Simulation summary

We ran HSE06 on the (110) surface plane of Cd<sub>2</sub>OS (space group Cmc2<sub>1</sub>) (slab thickness = 10.5 Å) (remark: doubtful: the cells may differ in a second way, such as a distortion that only some of them made, so their differences needn't come from the stated change) and found that its conduction band minimum below the vacuum level is 4.52 eV.

When the (11-20) surface plane of cesium yttrium thallium selenide (CsY<sub>2</sub>TlSe<sub>4</sub>) (space group P-6m2) (slab thickness = 10.3 Å) is calculated with r2SCAN, the conduction band minimum below the vacuum level is 2.19 eV.

We ran r2SCAN+D3(BJ)-ATM on the (100) surface plane of CdGe<sub>2</sub>O<sub>5</sub> (space group P-1) (slab thickness = 9.7 Å) and found that its conduction band minimum below the vacuum level is 4.95 eV.

We ran HISS on a 2D sheet of USeO<sub>5</sub> (space group P2<sub>1</sub>/m) (layer count 2) and found that its conduction band minimum below the vacuum level is 3.40 eV.

When the (11-20) surface plane of ZnAlAsSe (space group R3m) (slab thickness = 4.0 Å) is calculated with r2SCAN, the conduction band minimum below the vacuum level is 3.13 eV.

We ran r2SCAN+rVV10 on the (001) surface plane of RhSbS (space group P2<sub>1</sub>3) (slab thickness = 12.0 Å) and found that its conduction band minimum below the vacuum level is 4.65 eV.

When the (010) surface plane of cesium thallium chloride (Cs<sub>2</sub>Tl<sub>3</sub>Cl<sub>5</sub>) (space group C2/m) (slab thickness = 6.8 Å) is calculated with optB88-vdW, the conduction band minimum below the vacuum level is 2.06 eV.

We ran r2SCAN+D3(BJ) on the (001) surface plane of NaO<sub>3</sub>Cl (space group P2<sub>1</sub>3) (slab thickness = 9.9 Å) and found that its conduction band minimum below the vacuum level is 0.96 eV.

When the (010) surface plane of wolframite-type GaNbO<sub>4</sub> (slab thickness = 16.7 Å) is calculated with WC, the conduction band minimum below the vacuum level is 4.47 eV.

We ran AM05 on the (110) surface plane of cubic Cs<sub>2</sub>AgFeCl<sub>6</sub> (slab thickness = 14.3 Å) (remark: not the ground state) and found that its conduction band minimum below the vacuum level is 5.43 eV.

When a 2D sheet of HfSSe (space group Cm) (layer count 2) is calculated with HSE06+D3 (remark: doubtful), the conduction band minimum below the vacuum level is 4.93 eV.

When the (100) surface of CsTl2NbTe4 (space group I-42m) (8.2 Å film) is calculated with optB88-vdW, the conduction band minimum below the vacuum level is 3.92 eV.

When the (110) surface plane of Si-III (H-capped slab of thickness 9.3 Å) is calculated with HSE06, the conduction band minimum below the vacuum level is 3.86 eV.

We ran HSE06 on the (010) surface plane of strontium copper oxide (Sr<sub>3</sub>Cu<sub>2</sub>O<sub>5</sub>) (space group Immm) (slab thickness = 7.8 Å) and found that its conduction band minimum below the vacuum level is 3.51 eV.

We ran WC on the (11-20) surface plane of Cd<sub>2</sub>Zn<sub>2</sub>S<sub>3</sub>Te (space group R3m) (slab thickness = 10.1 Å) and found that its conduction band minimum below the vacuum level is 3.87 eV.

When the (001) surface plane of francium gallium sulfide (FrGaS<sub>2</sub>) (space group C2/c) (slab thickness = 10.9 Å) is calculated with PBEsol, the conduction band minimum below the vacuum level is 2.72 eV.

When the (100) surface of SrLaAgSe3 (space group P21/m) (15.3 Å film) is calculated with r2SCAN, the conduction band minimum below the vacuum level is 3.86 eV.

When the (100) surface plane of zirconium titanium oxide (ZrTiO<sub>4</sub>) (space group P-42<sub>1</sub>m) (slab thickness = 7.1 Å) is calculated with LDA, the conduction band minimum below the vacuum level is 5.17 eV.

When the (010) surface of MgHg2Te3 (space group Cc) (20.6 Å film) is calculated with HISS, the conduction band minimum below the vacuum level is 4.12 eV.

We ran LDA on the (010) surface plane of KNO<sub>2</sub> (space group P2<sub>1</sub>/c) (slab thickness = 4.8 Å) and found that its conduction band minimum below the vacuum level is 2.68 eV.

When the (010) surface plane of SbAlTe<sub>3</sub> (space group P2<sub>1</sub>/m) (slab thickness = 8.1 Å) is calculated with r2SCAN, the conduction band minimum below the vacuum level is 4.08 eV.

We ran LDA on the (11-20) surface plane of InSbSnS (space group R3m) (slab thickness = 9.5 Å) and found that its conduction band minimum below the vacuum level is 4.08 eV.

When the (100) surface plane of Na<sub>2</sub>LiPSe<sub>4</sub> (space group I-4) (slab thickness = 10.7 Å) is calculated with AM05, the conduction band minimum below the vacuum level is 3.40 eV.

We ran r2SCAN+rVV10 on the (100) surface plane of eta-UO<sub>3</sub> (slab thickness = 10.4 Å) and found that its conduction band minimum below the vacuum level is 5.26 eV.